wurtzite CdTe, manganese atom occupying a cadmium lattice site, biaxial ε∥ = +1.6% on (0001), 12.5% Mn | GGA-PBEsol | a-axis length: 4.642 Å | c lattice constant: 7.375 Å | doped-site bond distance d_avg, averaged over the 4 nearest neighbours: 2.721 Å | ΔV/V (per-atom volumes): -1.105 %
antifluorite Cl₆K₂Pt, cesium atom occupying a potassium lattice site, 1 out of 8 | GGA-PBEsol | a-axis length: 9.772 Å | doped-site bond distance d_avg, averaged over the 12 nearest neighbours: 3.527 Å | ΔV/V (per-atom volumes): 1.897 %
rhombohedral Au₂CdHfSn₂ (R3m, no. 160), phosphorus atom occupying a tin lattice site (10-fold site), 1 out of 8 | GGA-PBE | a-axis length: 4.554 Å | c lattice constant: 23.69 Å | doped-site bond distance d_avg, averaged over the 10 nearest neighbours: 3.129 Å | ΔV/V (per-atom volumes): 0.113 %
SnC (P63mc), N substituting for C (site 2 of 2), 6.25% N | r²SCAN | a-axis length: 3.572 Å | c lattice constant: 11.68 Å | doped-site bond distance d_avg, averaged over the 4 nearest neighbours: 2.204 Å | ΔV/V (per-atom volumes): 0.264 %